Calculated properties

Calculations on [Sn(H2O)5]²⁺ + NH3 ⇌ [Sn(NH3)(H2O)4]²⁺ + H2O in water with ωB97M-V/SMD//B3LYP-D4 with no outer waters (remark: this method missed its lab check; the method's mean absolute error on like measurements is 9.3 log units) yield a log10 of the complex formation constant at 25 °C of 5.8 and a ΔG° of reaction at 25 °C of -33.1 kJ mol⁻¹.
Calculations on the aqueous equilibrium [Ce(H2O)8]³⁺ + C4H4O4²⁻ ⇌ [Ce(C4H4O4)(H2O)8]⁺ (ligand, in any protonation state: succinate) with ωB97M-V/C-PCM//B3LYP-D4 with no outer waters (remark: the same calculation in ωB97M-V/SMD missed its lab check) yield a log10 of the complex formation constant at 25 °C of 28.2.
With ωB97M-V/C-PCM//B3LYP-D4 with no outer waters, we obtain for the aqueous-phase ligand exchange equilibrium [Ir(H2O)6]³⁺ + C3H4N2 ⇄ [Ir(C3H4N2)(H2O)5]³⁺ + H2O (ligand, in any protonation state: pyrazole) (remark: the same calculation in ωB97M-V/SMD missed its lab check) a log10 of the complex formation constant at 25 °C of 14.1.
Calculations on the aqueous-phase reaction [Hg(C3H4N2)(H2O)5]²⁺ + C3H4N2 → [Hg(C3H4N2)2(H2O)2]²⁺ + 3 H2O (ligand, in any protonation state: imidazole) with PBE0-D3(BJ)/SMD//B3LYP-D4 with no outer waters (remark: the same calculation in ωB97M-V/SMD missed its lab check; the method's mean absolute error on like measurements is 10.0 log units) yield a log10 of the complex formation constant at 25 °C of 13.4.